PBE run on F3 Pd4 S5 (Imm2, No. 44) finished: density of electronic states g(E) within roughly 0.4 eV on either side of the Fermi level = 0.529 states/eV per atom
revPBE run on Fe1 Mn1 Ni2 (Pmmm, No. 47) finished: density of electronic states g(E) within roughly 0.4 eV on either side of the Fermi level = 0.889 states/eV per atom, largest atomic spin magnetic moment = 2.841 μ_B
r2SCAN run on Ti7CN6 (R-3m), -2.4% uniaxial strain along [1-100] finished: density of electronic states g(E) within roughly 0.4 eV on either side of the Fermi level = 0.374 states/eV per atom, strain-induced change in total energy = 8.628 meV per atom, σ (uniaxial, tension positive) = -12.03 GPa
r2SCAN run on Cu1 In1 O1 (Cmme, No. 67) finished: density of electronic states g(E) within roughly 0.4 eV on either side of the Fermi level = 0.118 states/eV per atom
PBE run on Zr3AlC2 MAX phase finished: density of electronic states g(E) within roughly 0.4 eV on either side of the Fermi level = 0.304 states/eV per atom